Relaxed structures from a DFT study of Ti on Hf's site next to a vacancy of Si in HfSiO4 (I41/amd)

They can include metastable forms, forms that only their symmetry keeps from distorting, and reference structures, such as a clean host or a free molecule. Many lattices were held, and may come from another functional. Learned potentials proposed many of the starting structures, and made any amorphous part.

A supercell with the defect (29 Hf, 120 O, 29 Si and 1 Ti atoms, charge -3, net moment 1 μB), relaxed in HSE06:
179
Lattice="9.8718 3.2906 8.9562 3.2906 -9.8718 -8.9562 -3.2906 9.8718 -8.9562" pbc="T T T"
O -0.001 0.33 -16.565
Si 0.001 1.645 -15.671
O 1.228 -1.696 -15.236
O 1.212 1.649 -14.548
Hf 3.274 1.659 -14.179
O 3.295 -0.41 -13.763
O 0 3.731 -13.088
Si 3.298 -1.621 -12.685
Hf 0 1.643 -12.688
O 2.081 -4.938 -12.296
O 2.078 1.645 -12.255
O 4.505 1.638 -12.275
O 2.08 -1.643 -11.618
O 4.51 -1.643 -11.605
Si 3.294 -4.979 -11.209
Si 3.299 1.632 -11.185
Hf 0.005 4.927 -11.184
O -0.002 0.418 -10.781
O 6.578 0.421 -10.775
O 0 2.848 -10.774
O 6.56 2.842 -10.785
O 3.293 -6.199 -10.142
O 3.296 -3.753 -10.14
O 3.304 0.409 -10.116
O 3.302 2.848 -10.106
Hf 3.29 -1.685 -9.704
Si -0.001 1.629 -9.684
Si 6.575 1.64 -9.7
Hf 3.314 4.926 -9.698
O 1.211 -1.709 -9.335
O 5.372 -1.658 -9.292
O -1.207 4.928 -9.276
O 1.219 4.917 -9.279
O 5.354 4.939 -9.245
O 5.373 -4.935 -8.617
O 1.235 1.622 -8.642
O 5.363 1.637 -8.616
O 7.787 1.648 -8.619
O -1.21 8.234 -8.615
Hf 3.29 -5.025 -8.21
Si 6.582 -1.646 -8.208
Hf 3.272 1.63 -8.195
Si 0.008 4.914 -8.191
Si 6.623 4.938 -8.213
O 3.297 -2.886 -7.82
O 3.294 -0.462 -7.812
O 3.295 3.721 -7.79
O 3.289 6.153 -7.801
O 3.296 -6.916 -7.615
O 6.592 -2.858 -7.127
O 6.572 -0.432 -7.13
O 0.002 3.713 -7.1
O 6.596 3.724 -7.116
O 6.599 6.146 -7.11
O 0.01 6.158 -7.138
Hf 6.581 -4.939 -6.712
Si 3.296 -1.68 -6.732
Hf 6.577 1.653 -6.716
Si 3.301 4.941 -6.718
Hf -0.01 8.246 -6.721
Hf -0.002 1.513 -6.582
O 2.072 -4.893 -6.279
O 4.525 -4.885 -6.272
O 2.113 1.629 -6.328
O 4.513 1.636 -6.299
O 8.638 1.591 -6.281
O 2.075 8.232 -6.304
O 4.499 8.215 -6.308
O 2.091 -1.676 -5.652
O 4.513 -1.667 -5.651
O 8.649 -1.62 -5.644
O 4.516 4.945 -5.639
O 8.662 4.936 -5.592
O 2.091 4.974 -5.638
Si 3.296 -4.923 -5.216
Hf 6.576 -1.644 -5.222
Si 3.289 1.638 -5.212
Si 9.868 1.631 -5.228
Hf 6.6 4.939 -5.222
Hf 0.002 4.995 -5.233
Si 3.29 8.227 -5.223
O -0.003 0.361 -4.983
O 0.001 2.959 -5.027
O 6.584 -6.142 -4.799
O 6.596 -3.715 -4.798
O 6.557 0.428 -4.806
O 6.569 2.859 -4.808
O 0.02 7.05 -4.815
O 6.586 7.006 -4.788
O 9.839 -3.701 -4.164
O 3.32 0.416 -4.151
O 3.319 2.874 -4.163
O 3.297 -3.722 -4.119
O 9.866 0.428 -4.129
O 9.872 2.849 -4.148
O 3.296 7.017 -4.139
O 3.284 9.441 -4.143
Si 6.594 -4.93 -3.716
Hf 9.874 -1.661 -3.734
Hf 3.27 -1.636 -3.737
Si 6.558 1.646 -3.728
Hf 3.293 4.92 -3.737
Si 6.584 8.242 -3.73
O 5.362 -1.657 -3.323
O 1.222 -1.637 -3.324
O 7.788 -1.636 -3.321
O 1.216 4.934 -3.337
O 7.795 4.938 -3.3
O 5.369 4.951 -3.316
O 7.787 1.648 -2.668
O 1.295 1.683 -2.706
O 5.368 -4.939 -2.646
O 7.792 -4.933 -2.626
O 5.363 1.649 -2.633
O 5.371 8.239 -2.642
O 7.795 8.239 -2.638
Hf 9.862 1.635 -2.258
Hf 9.934 -4.938 -2.19
Si 6.573 -1.648 -2.242
Hf 3.224 1.645 -2.193
Si 6.576 4.953 -2.228
Hf 3.298 8.229 -2.24
O 3.29 -2.874 -1.808
O 9.854 -2.85 -1.836
O 3.304 -0.449 -1.83
O 9.875 -0.442 -1.831
O 3.309 3.743 -1.833
O 3.29 6.161 -1.821
Ti 0 1.654 -1.534
O 6.571 -2.86 -1.158
O 6.571 -0.435 -1.161
O 6.568 3.732 -1.157
O 6.572 6.173 -1.153
O 6.582 10.348 -1.176
Hf 6.552 1.652 -0.757
Si 9.872 -1.653 -0.744
Si 3.289 -1.649 -0.743
Si 3.294 4.943 -0.742
Hf 6.586 8.269 -0.741
O 2.071 1.647 -0.354
O 8.643 1.589 -0.382
O 11.084 -4.939 -0.35
O 4.51 1.647 -0.296
O 4.505 8.236 -0.333
O 8.651 -1.659 0.328
O 11.085 -1.662 0.334
O 4.504 -1.642 0.34
O 4.507 4.945 0.339
O 8.636 4.923 0.315
Hf 6.584 -1.645 0.744
Si 9.861 1.572 0.692
Si 3.243 1.65 0.736
Hf 6.575 11.606 0.737
Hf 6.597 4.95 0.76
O 6.578 2.856 1.147
O 6.574 9.467 1.137
O 6.575 0.426 1.153
O 6.572 7.039 1.16
O 9.867 2.81 1.703
O 3.269 0.44 1.837
O 9.858 0.382 1.782
O 3.27 2.861 1.838
Si 6.565 1.645 2.23
Si 6.574 8.264 2.23
Hf 9.884 -1.642 2.262
O 7.756 4.936 2.628
O 5.354 4.935 2.659
O 5.35 1.645 3.307
O 7.773 1.632 3.307
O 7.783 8.28 3.312
Hf 9.868 1.754 3.698
Si 6.579 4.937 3.744
O 9.861 -0.441 4.137
O 6.549 3.714 4.806
Hf 6.591 1.664 5.216
O 8.642 1.654 5.634
O 8.573 4.976 6.255
Si 9.868 1.698 6.696
O 9.869 2.925 7.763
